Formula & Space group & Case & Theory & Remark & Result \\
\hline
Ta3Mo2 & R-3m & V substituting for Ta (next to 7 Mo and 7 Ta), 1 in 21 & r2SCAN+D3(BJ)-ATM & - & electronic DOS in a window of about ±0.4 eV centered on the Fermi energy 0.739 states/eV per atom \\
Sc4SSe5 & C2/m & Br substituting for Se (site 1 of 3), 1 in 15 & BEEF-vdW & - & electronic DOS in a window of about ±0.4 eV centered on the Fermi energy 0.093 states/eV per atom \\
orthorhombic Cu3FeO6 & Cmmm & nitrogen atom occupying an oxygen lattice site (NO) (4-fold site), sublattice concentration 1/18 & vdW-DF-cx & not the ground state & electronic DOS in a window of about ±0.4 eV centered on the Fermi energy 0.608 states/eV per atom; spin polarisation in the vicinity of the Fermi level 3.95 %; net magnetic moment of the simulation cell (spin only) 7.845 μ_B; highest spin moment of any atom 2.941 μ_B \\
tetragonal Au4Ti & I4/m & hafnium atom occupying a gold lattice site (HfAu), 25% Hf-doped & DFT (r2SCAN) & - & electronic DOS in a window of about ±0.4 eV centered on the Fermi energy 0.693 states/eV per atom \\
SrIrZnSn & R3m & - & r2SCAN+rVV10 & - & electronic DOS in a window of about ±0.4 eV centered on the Fermi energy 0.407 states/eV per atom \\
monoclinic ordered Ba0.5Sr1.5Zn & C2/m & - & hybrid DFT (HSE06) & - & electronic DOS in a window of about ±0.4 eV centered on the Fermi energy 0.958 states/eV per atom \\
YNi5B2 & Immm & - & DFT (PBEsol) & - & electronic DOS in a window of about ±0.4 eV centered on the Fermi energy 0.531 states/eV per atom \\
tetragonal Al3CuNi3Pt & P4mm & cobalt atom occupying a platinum lattice site (CoPt), sublattice concentration 1/4 & TM & - & electronic DOS in a window of about ±0.4 eV centered on the Fermi energy 0.469 states/eV per atom \\
ZnV2O4 & I41/amd & Sn substituting for V, 1 in 8 & DFT (PBEsol) & - & electronic DOS in a window of about ±0.4 eV centered on the Fermi energy 0.516 states/eV per atom; spin polarisation in the vicinity of the Fermi level -4.00 %; net magnetic moment of the simulation cell (spin only) 1.579 μ_B; highest spin moment of any atom 1.679 μ_B \\
monoclinic As3MoNb & C2/m & germanium atom occupying an arsenic lattice site (GeAs) (next to 3 Mo and 1 Nb), sublattice concentration 1/18 & HISS & - & electronic DOS in a window of about ±0.4 eV centered on the Fermi energy 0.310 states/eV per atom \\
hexagonal Hf2S & P6_3/mmc & - & DFT (r2SCAN) & - & electronic DOS in a window of about ±0.4 eV centered on the Fermi energy 0.427 states/eV per atom \\
orthorhombic ordered AgTe0.5S0.5 & Cmc2_1 & neutral missing silver atom (VAg) (next to 2 S), 32 atoms per supercell & r2SCAN+D4 & - & electronic DOS in a window of about ±0.4 eV centered on the Fermi energy 0.136 states/eV per atom \\
tetragonal CuRhScSi2 & I-4m2 & neutral silicon antisite on the rhodium site (SiRh), 25 atoms per supercell & DFT (PBEsol) & - & electronic DOS in a window of about ±0.4 eV centered on the Fermi energy 0.465 states/eV per atom \\
tetragonal O2Ru & P4_2/mnm & - & DFT (PBEsol) & - & electronic DOS in a window of about ±0.4 eV centered on the Fermi energy 0.686 states/eV per atom \\
tetragonal AsPt5Y & P4/mmm & silicon atom occupying an arsenic lattice site (SiAs), sublattice concentration 1/4 & hybrid DFT (HSE06) & - & electronic DOS in a window of about ±0.4 eV centered on the Fermi energy 0.151 states/eV per atom \\
monoclinic ordered In0.25Ga0.75As0.25Sb0.75 & Cm & - & DFT (PBEsol) & - & electronic DOS in a window of about ±0.4 eV centered on the Fermi energy 0.401 states/eV per atom \\
cubic FeGaMn6N2 & Fm-3m & phosphorus atom occupying a nitrogen lattice site (PN), sublattice concentration 1/8 & DFT (r2SCAN) & - & electronic DOS in a window of about ±0.4 eV centered on the Fermi energy 0.492 states/eV per atom; spin polarisation in the vicinity of the Fermi level -30.99 %; net magnetic moment of the simulation cell (spin only) 87.5 μ_B; highest spin moment of any atom 3.247 μ_B \\
orthorhombic BiIn2Se4 & Imma & - & OFR2 & - & electronic DOS in a window of about ±0.4 eV centered on the Fermi energy 0.262 states/eV per atom \\
HfWSi2C4 & P3m1 & - & DFT (PBEsol) & - & electronic DOS in a window of about ±0.4 eV centered on the Fermi energy 0.278 states/eV per atom \\
hexagonal Co2Ga4Zr3 & P-6 & manganese atom occupying a cobalt lattice site (MnCo) (next to 3 Ga and 6 Zr), sublattice concentration 1/6 & DFT (LDA) & - & electronic DOS in a window of about ±0.4 eV centered on the Fermi energy 0.509 states/eV per atom \\
Nb3Au & Pm-3n & - & r2SCAN+SOC & - & electronic DOS in a window of about ±0.4 eV centered on the Fermi energy 1.147 states/eV per atom \\
orthorhombic BaSeTe & Imm2 & neutral selenium antisite on the tellurium site (SeTe) (4-fold site), 36 atoms per supercell & rev-vdW-DF2 & - & electronic DOS in a window of about ±0.4 eV centered on the Fermi energy 0.182 states/eV per atom \\
CuZn2GaSe4 & R3m & neutral Ga vacancy, 32-atom cell & hybrid DFT (HSE06) & - & electronic DOS in a window of about ±0.4 eV centered on the Fermi energy 0.222 states/eV per atom \\
A15 AuTa3 & - & iron atom occupying a gold lattice site (FeAu), sublattice concentration 1/8 & r2SCAN+rVV10 & - & electronic DOS in a window of about ±0.4 eV centered on the Fermi energy 1.013 states/eV per atom \\
K2LaRuO6 & Fm-3m & neutral O vacancy, 30-atom cell & MS-PBEl & - & electronic DOS in a window of about ±0.4 eV centered on the Fermi energy 0.566 states/eV per atom \\
Ta4Co7IrAl4 & Immm & close pair & HSEsol & - & electronic DOS in a window of about ±0.4 eV centered on the Fermi energy 0.147 states/eV per atom; spin polarisation in the vicinity of the Fermi level 92.04 %; net magnetic moment of the simulation cell (spin only) 16 μ_B; highest spin moment of any atom 1.470 μ_B \\
trigonal Sb4Te7Y & P-3m1 & neutral antimony interstitial (Sb(i)), 36 atoms per supercell & rVV10 & - & electronic DOS in a window of about ±0.4 eV centered on the Fermi energy 0.243 states/eV per atom \\
L12 Pt3V & - & strontium atom occupying a vanadium lattice site (Sr(V)), sublattice concentration 1/8 & hybrid DFT (HSE06) & - & electronic DOS in a window of about ±0.4 eV centered on the Fermi energy 0.532 states/eV per atom; spin polarisation in the vicinity of the Fermi level 44.11 %; highest spin moment of any atom 1.869 μ_B \\
monoclinic MoN2Ti3 & C2/m & - & DFT (r2SCAN) & - & electronic DOS in a window of about ±0.4 eV centered on the Fermi energy 0.552 states/eV per atom \\
hexagonal As3TeY4 & P6_3/mmc & - & r2SCAN-L & - & electronic DOS in a window of about ±0.4 eV centered on the Fermi energy 0.267 states/eV per atom \\
hexagonal N3NbTa2 & P6_3/mmc & lead atom occupying a tantalum lattice site (PbTa), sublattice concentration 1/16 & DFT (PBEsol) & - & electronic DOS in a window of about ±0.4 eV centered on the Fermi energy 0.274 states/eV per atom \\
Sr3InO & Pm-3m & Ga substituting for In, 1 in 8 & BEEF-vdW & - & electronic DOS in a window of about ±0.4 eV centered on the Fermi energy 0.653 states/eV per atom \\